Computed values

Ba2SrIrO6 (Fm-3m) was studied in DFT (r2SCAN), where its theoretical least direct gap equals 0.76 eV. tetragonal InPt₂Y₂ (P4/mbm, No. 127) was studied in DFT (r2SCAN), where its magnetic moment equals 0.00 μB per atom. tetragonal Ga₄Hf (P4/mmm, No. 123) was studied in DFT-PBE, where its magnetic moment equals 0.00 μB per atom. Within r2SCAN+rVV10, orthorhombic FO₂Pa (Cmcm, No. 63) is found to have a formation energy of -3.86 eV per atom.